Computed values

amorphous-phase GeSe, reaction Ge-Ge + HF → Ge-F + H-Ge of one molecule with one Ge-Ge bond, reaction at one typical bond 2.5 Å long, with 2 Se and 2 Ge around the attacked germanium and 2 Se and 2 Ge around the outgoing one, whose remaining bonds lie 92°, 99° and 144° from the reacting bond by transition-state theory on r2SCAN+rVV10 (remark: not checked against measurements; a learned potential made the glass; no tunnelling or back reaction) → log10 of the prefactor in s⁻¹ (including the zero-point term, 25 °C) 13.7, log10 of the rate constant in s⁻¹ (once the molecule is beside the bond, 400 °C) -2.3, log10 of the rate per bond in s⁻¹ (in equilibrium with the gas at 1 bar, 400 °C) -5.3, log10 of the prefactor in s⁻¹ (including the zero-point term, 400 °C) 12.8, log10 of the rate constant in s⁻¹ (once the molecule is beside the bond, 900 °C) 3.8, log10 of the rate per bond in s⁻¹ (in equilibrium with the gas at 1 bar, 900 °C) -0.5
Ge(100)-(2×1), with one OH and one H on each dimer, and every OH on the same side of the row, after replacing 1.6 OH per nm² by F, 1.28 nm² cell by r2SCAN+rVV10 (remark: from a provisional projection) → mean ICOHP of the intact back bonds to Ge before the modification (surface Ge bonded to 1 F of the added atoms) -5.08 eV, mean ICOHP of the intact back bonds to Ge after the modification (surface Ge bonded to 1 F of the added atoms) -5.14 eV
RuCl2(CO)3 adsorbed on Ru(0001) precovered with 7.9 NH per nm², 1.02 nm² cell by optB88-vdW//rev-vdW-DF2 (remark: the same calculation in rev-vdW-DF2 missed its lab check on clean surfaces; the layer rearranges into a higher form than its reference, and a lower one may exist; an adsorbed state may be short-lived; it may split as it lands) → change in adsorption energy from the clean surface (positive if weaker) 1.41 eV
zinc-blende AsGa (space group F4̄3m), As-on-Ga antisite next to substitutional B on the Ga site, charge +1, spin 1/2, about Cs symmetry, nucleus: B with 4 As at 2.13 to 2.16 Å, part of the defect, 2.13 Å from the atom with the most spin by HSE06 (remark: in a test radical the isotropic part was over 25% off the all-electron value) → principal ¹¹B hyperfine value (smallest in size) 4.58 MHz, principal ¹¹B hyperfine value (middle in size) 4.88 MHz, principal ¹¹B hyperfine value (largest in size) 9.09 MHz, core-polarization part of the isotropic ¹¹B hyperfine coupling -0.71 MHz
gas-phase dissociative ionization e⁻ + RuCpEt → RuEt⁺ (rearranged) + Cp + 2 e⁻ by CCSD(T)//ωB97X-D3(BJ) (remark: not checked against measurements; some of this molecule's thresholds have a large triples correction) → thermochemical threshold energy at 0 K 11.30 eV
OH-terminated α-Al₂O₃(0001) with 15.3 bridging OH nm⁻², band of the Al-O stretch of O bonded to two Al and Hf (mixed with the Hf-O stretch of O bonded to two Al and Hf; one mode per cell) at the reacting site before the step O-H* + O-Hf(OH)3* → (O)2Hf(OH)2* + H2O (earlier: HfCl4 binds at O-H and loses Cl as HCl, then H2O replaces the grafted group's Cl with OH, releasing HCl (three times)), cell covering 1.4 square nanometres by rev-vdW-DF2 → mean length of the stretching bonds 1.811 Å
tetragonal P42/nmc HfO₂ co-doped with La on 3.12% of cation sites and H on 1.56% of anion sites, fully relaxed, single Hf₃₁LaO₆₃H SQS by r2SCAN+rVV10 → effective coordination number of H 2.7, mean bond length of H 2.103 Å
Pt(111) clean surface, reaction OMe* → H2C=O* + H* (ligand's decomposition on a metal; following MeOH → OMe* + H), cell cross-section 1.07 nm² parallel to the surface by r2SCAN+rVV10 (remark: its electronic state is in doubt) → activation barrier 0.26 eV, reverse barrier 0.34 eV
bare Ir(111), surface Ir atom (bonded to 9 Ir, and to F of the adsorbate; level with the adsorbate-free surface's top heavy atom; Ir-Ir 2.65 to 2.77 Å, Ir-adsorbate F 2.20 Å; one of 2 alike) beside the adsorbed product of the step WF6 → WF5* + F*, coverage 0.98 per nm² by r2SCAN ΔSCF on r2SCAN+rVV10 geometries (remark: its lab check passed, but had no case like this; the product may have lower forms) → core-level Ir 4f7/2 binding energy (from the Fermi level, calibrated to one measured line) 60.56 eV, core-level Ir 4f7/2 binding-energy shift (relative to the substrate's own line) -0.25 eV, initial-state part of the Ir 4f7/2 shift (relative to the substrate's own line) -0.24 eV, final-state (screening) part of the Ir 4f7/2 shift (relative to the substrate's own line) -0.01 eV
amorphous Ta2O5 with 4.7 OH per nm², surface O atom (bonded to H and Ta, and to Al of the adsorbate; 1.0 Å below the adsorbate-free surface's top heavy atom) beside the adsorbed product of the step O-AlMe(OiPr)* + H2O → O-Al(OH)(OiPr)* + CH4 (earlier: AlMe2(OiPr) monomer binds at O-H and loses Me as CH4), coverage 0.79 per nm² by r2SCAN+rVV10 (remark: one small patch, and a learned potential made the glass; the surface is metastable, as it has a lower form; the product may have lower forms) → bond length O-H 0.97 Å, bond length O-Ta 2.15 Å, bond length O-Al (to the adsorbate) 1.82 Å
Al₃Ni₂ (space group P3̄m1), Ga impurity, chemical-potential range limited by precipitation of the pure elements or by vacancies forming spontaneously, without other compounds as competing phases by optB86b-vdW on r2SCAN geometries (remark: the same calculation in r2SCAN missed its lab check; this route is in doubt) → equilibrium activation energy of diffusion by Ni vacancies, from its most stable site (Ni-rich) 6.75 eV, equilibrium activation energy of diffusion by Al vacancies, from its most stable site (Ni-rich) 2.50 eV, equilibrium activation energy of diffusion by Ni vacancies, from its most stable site (Al-rich) 2.87 eV, equilibrium activation energy of diffusion by Al vacancies, from its most stable site (Al-rich) 3.77 eV
HfZrO4 (space group Pc), W on Hf's site, polar orthorhombic phase, Hf and Zr in alternate (001) planes, charge 0, spin 1, about C1 symmetry, nucleus: Zr with 7 O at 2.04 to 2.26 Å, 3.44 Å from the atom with the most spin by PBEsol on HSE06 geometries (remark: hardly checked against measurements for such a metal; the isotropic part is numerically unsure by about 3 MHz; the isotropic part lacks core polarization) → isotropic ⁹¹Zr hyperfine coupling a -7.88 MHz
CoAl (space group Pm-3m), (111) surface, 16.3 Å slab, with a stepped cut in a cell of 3.99 × 6.91 Å, for the Co atom 1.39 Å below the outermost atom by r2SCAN → Bader charge -1.68 e, shortest Co-Al distance 2.421 Å
added Mo atom in a-Sc₂O₃, in charge state +5, EF = (E_VBM + E_CBM)/2, averaged over the most favourable site per cell by r2SCAN+rVV10 on r2SCAN geometries (remark: not checked against measurements; a learned potential made the glass) → solution energy (against bulk Mo) -0.55 eV, solution energy (against a free Mo atom) -6.54 eV
the reaction SiH2Cl2* → SiH2Cl* + Cl* on Co/Si-terminated CoSi(100) precovered with 3.4 CH2CHCH2 per nm², 1.17 nm² cell by RPBE//rev-vdW-DF2 (remark: the layer rearranges into a higher form than its reference, and a lower one may exist; the saddle has no imaginary mode on a rigid slab) → reverse activation barrier from the separately adsorbed products 0.77 eV
gaseous CF2, name: difluorocarbene by binary-encounter-Bethe (BEB) theory on G0W0 levels//ωB97X-D3(BJ) (remark: not checked against measurements) → total electron-impact ionization cross section at 15 eV 0.161 Å², total electron-impact ionization cross section at 20 eV 0.557 Å², total electron-impact ionization cross section at 30 eV 1.72 Å², total electron-impact ionization cross section at 50 eV 3.07 Å², total electron-impact ionization cross section at 70 eV 3.65 Å², total electron-impact ionization cross section at 100 eV 3.92 Å²